Computed values

compound	symmetry	system	method	polycrystalline longitudinal sound velocity [km/s]	polycrystalline shear wave velocity [km/s]	elastic-constant Debye temperature TD [K]
SnPb₇Se₈	Fm-3m	on the lattice of Pb7SnS8	PBEsol	3.813	2.006	227.3